First-principles data

(1 0 0) orthorhombic In3Ga2PAs4 surface in Imm2, 8.4 Å film by PBE => mean distance to the nearest neighbour 2.537 Å, distance between the film's outermost nuclei 7.220 Å, shortest distance between two atoms 2.360 Å
(1 0 0) tetragonal TaNbN surface in P4/nmm, 7.8 Å film by PBEsol => mean distance to the nearest neighbour 2.115 Å, distance between the film's outermost nuclei 6.520 Å, shortest distance between two atoms 1.999 Å
Cs2Rb in Fmmm, (010) surface, 11.3 Å film by PBEsol => mean distance to the nearest neighbour 5.042 Å, distance between the film's outermost nuclei 8.021 Å, shortest distance between two atoms 4.964 Å
(1 0 0) orthorhombic TaTiSi2 surface in Cmmm, 7.1 Å film by PBE => mean distance to the nearest neighbour 2.587 Å, distance between the film's outermost nuclei 5.463 Å, shortest distance between two atoms 2.535 Å
(1 1 1) cuprite cuprous oxide surface, 9.8 Å film by PBEsol => mean distance to the nearest neighbour 1.825 Å, distance between the film's outermost nuclei 8.620 Å, shortest distance between two atoms 1.802 Å
(11-20) rhombohedral AuInSeTe surface in R3m, 6.8 Å film by PBE => mean distance to the nearest neighbour 2.652 Å, distance between the film's outermost nuclei 5.350 Å, shortest distance between two atoms 2.615 Å
CoNiSi2 in Pmm2, (110) surface, 6.5 Å film by PBEsol => mean distance to the nearest neighbour 2.292 Å, distance between the film's outermost nuclei 4.403 Å, shortest distance between two atoms 2.212 Å
L10 MnGa in P4/mmm, (101) surface, 13.1 Å film by PBE => mean distance to the nearest neighbour 2.634 Å, distance between the film's outermost nuclei 11.31 Å, shortest distance between two atoms 2.625 Å
Mn3Sn in P63/mmc, (0001) surface, 4.3 Å film by PBE => mean distance to the nearest neighbour 2.642 Å, distance between the film's outermost nuclei 2.973 Å, shortest distance between two atoms 2.601 Å
(1 0 0) orthorhombic CaAg surface in Cmcm, 8.1 Å film by PBEsol => mean distance to the nearest neighbour 2.917 Å, distance between the film's outermost nuclei 5.895 Å, shortest distance between two atoms 2.771 Å
ScCu3In2O6 in C2/m, (010) surface, 9.8 Å film by PBEsol => mean distance to the nearest neighbour 1.884 Å, distance between the film's outermost nuclei 8.080 Å, shortest distance between two atoms 1.797 Å
Ti2GeSi3 in C2, (100) surface, 6.3 Å film by PBEsol => mean distance to the nearest neighbour 2.537 Å, distance between the film's outermost nuclei 4.426 Å, shortest distance between two atoms 2.502 Å
(10-10) NiAs-type chromium antimonide surface, 7.0 Å film by PBE => mean distance to the nearest neighbour 2.713 Å, distance between the film's outermost nuclei 5.753 Å, shortest distance between two atoms 2.708 Å
(1 0 0) tetragonal Zn5S2Se3 surface in I-4m2, 4.0 Å film by PBE => mean distance to the nearest neighbour 2.326 Å, distance between the film's outermost nuclei 3.735 Å, shortest distance between two atoms 2.261 Å
(1 1 0) cubic indium nitride surface, 14.1 Å film by PBEsol => mean distance to the nearest neighbour 2.126 Å, distance between the film's outermost nuclei 12.44 Å, shortest distance between two atoms 2.057 Å
3R-MoSSe in R3m, freestanding sheet, 1 layer by PBE+D3(BJ) => mean distance to the nearest neighbour 2.447 Å, height between the outermost atoms 3.245 Å, lattice constant a 3.217 Å